monoclinic HfO2 in P21/c, C on O's site next to F on O's site, charge -1, on the O site with 4 Hf at 2.14 to 2.25 Å and the O site with 3 Hf at 2.04 to 2.14 Å, atom: Hf with 5 O at 2.06 to 2.26 Å, 1 C at 2.11 Å and 1 F at 2.34 Å, 2.1 Å from the defect | HSE06 ΔSCF on r2SCAN geometries (remark: such values missed their lab check, which had only other elements; the frozen core may make Hf's shifts 10 to 20% too large) | ΔBE(Hf 4f) vs. defect-free bulk -1.08 eV
HfO2 (monoclinic, (001) orientation) on SiO2 (amorphous), Hf atom (bonded to 7 O at 2.00 to 2.22 Å; 2.6 Å from the defect's centre; 1.5 Å into the monoclinic HfO2 from the interface) at interstitial H (charge +1; 0.4 Å into the amorphous SiO2 from the interface) in a stack | r2SCAN ΔSCF on HSE06 geometries (remark: atoms' shifts narrowly missed their lab check; one small model of the interface; the frozen core made Hf's shifts 21% too large in test molecules) | Hf 4f BE shift vs. the same atom without the defect 0.75 eV
layer of (100)-oriented o-Hf0.5Zr0.5O2 with an amorphous SiO2 underlayer, Hf atom (bonded to 7 O at 1.94 to 2.31 Å; 3.8 Å from the defect's centre; 1.4 Å into the orthorhombic Hf0.5Zr0.5O2 from the interface) at interstitial H (charge +1; 1.4 Å into the amorphous SiO2 from the interface) in a stack | PBEsol ΔSCF on HSE06 geometries (remark: atoms' shifts narrowly missed their lab check; one small model of the interface; the alloy is an ordered stand-in; the frozen core made Hf's shifts 21% too large in test molecules) | Hf 4f BE shift vs. the same atom without the defect 0.17 eV | initial-state component of the Hf 4f CLS vs. the same atom in the defect-free cell 0.18 eV | final-state contribution to the Hf 4f core-level shift relative to the same atom without the defect -0.01 eV
HfO2 layer on the (001) surface of silicon, Hf atom (bonded to 5 O at 2.04 to 2.21 Å and 1 Si at 2.93 Å; 1.9 Å from the defect's centre; 2.5 Å into the amorphous HfO2 from the interface) at an O vacancy (charge 0; 0.9 Å into the amorphous HfO2 from the interface) in a stack | r2SCAN ΔSCF on HSE06 geometries (remark: atoms' shifts narrowly missed their lab check; one small model of the interface; the frozen core made Hf's shifts 21% too large in test molecules) | Hf 4f XPS peak shift toward higher binding energy from the average position inside the amorphous HfO2 before the defect is introduced -0.24 eV
a-HfO2/a-Al2O3 stack, Hf atom (bonded to 4 O at 1.94 to 2.11 Å; 2.0 Å from the defect's centre; 0.7 Å into the amorphous HfO2 from the interface) at an O vacancy (charge 0; 1.0 Å into the amorphous Al2O3 from the interface) in a stack | r2SCAN ΔSCF on HSE06 geometries (remark: atoms' shifts narrowly missed their lab check; one small model of the interface; the frozen core made Hf's shifts 21% too large in test molecules) | Hf 4f XPS peak shift toward higher binding energy from the average position inside the amorphous HfO2 before the defect is introduced -0.53 eV
a-HfO2/a-In2O3 stack, Hf atom (bonded to 7 O at 2.10 to 2.23 Å; 6.0 Å into the amorphous HfO2 from the interface) in a stack | HSE06 ΔSCF (remark: atoms' shifts narrowly missed their lab check; one small model of the interface; the frozen core made Hf's shifts 21% too large in test molecules) | Hf 4f chemical shift from the average binding energy in the bulk-like region of the amorphous HfO2 -0.07 eV
HfZrO4 (hafnium zirconate) in #7, C(O), polar orthorhombic phase, Hf and Zr in alternate (001) planes, charge +2, on the O site with 2 Hf at 2.12 to 2.24 Å and 2 Zr at 2.15 to 2.26 Å, atom: Hf with 6 O at 2.03 to 2.27 Å and 1 C at 2.18 Å, 2.2 Å from the defect | HSE06 ΔSCF on r2SCAN geometries (remark: such values missed their lab check, which had only other elements; the frozen core may make Hf's shifts 10 to 20% too large) | ΔBE(Hf 4f) vs. defect-free bulk -0.53 eV
TiN(001)/a-HfO2/TiN(001) MIM structure with 5.2 added oxygen atoms per nm², Hf atom (bonded to 7 O at 2.02 to 2.54 Å; 3.4 Å into the amorphous HfO2 from the electrode's outer plane) in a stack | PBEsol ΔSCF on r2SCAN geometries (remark: atoms' shifts narrowly missed their lab check; one small model of the interface; the stack has a lower, rebuilt form; the shift's zero is unsure by a few tenths of an eV; the frozen core made Hf's shifts 21% too large in test molecules) | ΔBE(Hf 4f) vs. the mean in amorphous HfO2 at 3–5.5 Å from the metal 0.05 eV | Hf 4f core-level shift in the initial-state approximation with respect to the mean line in the amorphous HfO2 between 3 and 5.5 Å from the metal 0.11 eV | Hf 4f binding-energy shift due to final-state effects (reference: average line in amorphous HfO2, 3 to 5.5 Å from the metal) -0.06 eV
HfSiO4 layer on the (001) surface of silicon, Hf atom (bonded to 5 O at 1.94 to 2.22 Å; 6.9 Å into the amorphous HfSiO4 from the interface) in a stack | PBEsol ΔSCF on HSE06 geometries (remark: atoms' shifts narrowly missed their lab check; one small model of the interface; a final state kept from drawing electrons into an empty level; the frozen core made Hf's shifts 21% too large in test molecules) | Hf 4f chemical shift from the average binding energy in the bulk-like region of the amorphous HfSiO4 0.08 eV | initial-state contribution to the Hf 4f core-level shift relative to the mean line inside the amorphous HfSiO4 -0.11 eV | final-state contribution to the Hf 4f core-level shift relative to the mean line inside the amorphous HfSiO4 0.19 eV
a-HfO2 with Ru(0001) top and bottom electrodes, Hf atom (bonded to 5 O at 2.09 to 2.15 Å and 2 Ru at 2.86 to 3.27 Å; 2.0 Å from the defect's centre; 2.6 Å into the amorphous HfO2 from the electrode's outer plane) at an O vacancy (2.2 Å into the amorphous HfO2 from the electrode's outer plane) in a stack | LAK ΔSCF on r2SCAN geometries (remark: atoms' shifts narrowly missed their lab check; one small model of the interface; the stack has a lower, rebuilt form; includes a wider rearrangement of the stack; a final state screened by an electron from the metal, up to 1 eV under the poorly screened one; the shift's zero is unsure by a few tenths of an eV; the frozen core made Hf's shifts 21% too large in test molecules) | Hf 4f binding energy shift with respect to the average in defect-free amorphous HfO2 at 3–5.5 Å from the metal -0.45 eV
monoclinic HfO2(010) between Pt(111) electrodes, Hf atom (bonded to 6 O at 2.00 to 2.23 Å; 3.0 Å into the monoclinic HfO2(010) from the electrode's outer plane) in a stack | PBEsol ΔSCF on r2SCAN geometries (remark: atoms' shifts narrowly missed their lab check; one small model of the interface; the shift's zero is unsure by a few tenths of an eV; the frozen core made Hf's shifts 21% too large in test molecules) | Hf 4f CLS vs. mean BE in m-HfO2(010) at 3–5.5 Å from the metal -0.28 eV | Hf 4f core-level shift in the initial-state approximation, relative to the average for atoms 3 to 5.5 Å from the metal in monoclinic HfO2(010) 0.00 eV | final-state (screening) contribution to the Hf 4f binding energy shift with respect to the average in monoclinic HfO2(010) at 3–5.5 Å from the metal -0.28 eV
monoclinic HfO2(010) film with W(110) top and bottom electrodes and 5.6 × 10¹⁴ cm⁻² of extra oxygen, Hf atom (bonded to 6 O at 1.98 to 2.38 Å; 3.5 Å from the defect's centre; 3.0 Å into the monoclinic HfO2(010) from the electrode's outer plane) at Cl on O's site (2.1 Å into the monoclinic HfO2(010) from the electrode's outer plane) in a stack | PBEsol ΔSCF on r2SCAN geometries (remark: atoms' shifts narrowly missed their lab check; one small model of the interface; includes a wider rearrangement of the stack; atoms move off their sites; without the defect, a final state screened by an electron from the metal, up to 1 eV under the poorly screened one; a final state screened by an electron from the metal, up to 1 eV under the poorly screened one; the frozen core made Hf's shifts 21% too large in test molecules) | Hf 4f BE shift vs. the same atom without the defect -0.11 eV | initial-state component of the Hf 4f CLS vs. the same atom in the defect-free cell 0.20 eV | final-state contribution to the Hf 4f core-level shift relative to the same atom without the defect -0.31 eV
orthorhombic Hf0.5Zr0.5O2 capacitor with W(001) electrodes and 6.0 excess oxygen atoms per nm², Hf atom (bonded to 7 O at 2.04 to 2.40 Å; 3.0 Å into the orthorhombic Hf0.5Zr0.5O2 from the electrode's outer plane that the polarization points away from) in a stack | PBEsol ΔSCF on r2SCAN geometries (remark: atoms' shifts narrowly missed their lab check; one small model of the interface; the stack has a lower, rebuilt form; the shift's zero is unsure by a few tenths of an eV; the frozen core made Hf's shifts 21% too large in test molecules) | Hf 4f CLS (ref. mean BE in o-Hf0.5Zr0.5O2, 3–5.5 Å away from the metal) -0.16 eV | initial-state part of the Hf 4f shift (relative to the mean line 3 to 5.5 Å from the metal in the orthorhombic Hf0.5Zr0.5O2) -0.16 eV | final-state (screening) part of the Hf 4f shift (relative to the mean line 3 to 5.5 Å from the metal in the orthorhombic Hf0.5Zr0.5O2) 0.00 eV
monoclinic HfO2(010) between Mo(110) electrodes with 5.6 more O per nm², Hf atom (bonded to 7 O at 2.01 to 2.24 Å; 3.2 Å into the monoclinic HfO2(010) from the electrode's outer plane) in a stack | LAK ΔSCF on r2SCAN geometries (remark: atoms' shifts narrowly missed their lab check; one small model of the interface; the shift's zero is unsure by a few tenths of an eV; the frozen core made Hf's shifts 21% too large in test molecules) | Hf 4f CLS vs. mean BE in m-HfO2(010) at 3–5.5 Å from the metal -0.31 eV
HfO2 (amorphous) on WSe2 (monolayer), Hf atom (bonded to 8 O at 2.06 to 2.31 Å; 5.6 Å into the amorphous HfO2 from the interface) in a stack | HSE06 ΔSCF on HSE06+D3(BJ) geometries (remark: atoms' shifts narrowly missed their lab check; one small model of the interface; the frozen core made Hf's shifts 21% too large in test molecules) | Hf 4f chemical shift from the average binding energy in the bulk-like region of the amorphous HfO2 0.44 eV
HfO2 on GaAs(110), Hf atom (bonded to 5 O at 1.97 to 2.24 Å and 1 As at 2.91 Å; 1.9 Å into the amorphous HfO2 from the interface) in a stack | r2SCAN ΔSCF on HSE06 geometries (remark: atoms' shifts narrowly missed their lab check; one small model of the interface; the frozen core made Hf's shifts 21% too large in test molecules) | Hf 4f chemical shift from the average binding energy in the bulk-like region of the amorphous HfO2 -0.16 eV